{"compound": "Sc4As2TeSe", "space_group": "P2/m", "method": "r²SCAN", "shear modulus [GPa]": 54.2, "Young's modulus [GPa]": 133, "Poisson ratio": 0.23, "density [g/cm³]": 5.11, "hydrostatic bulk modulus [GPa]": 82.3, "universal anisotropy index": 0.46}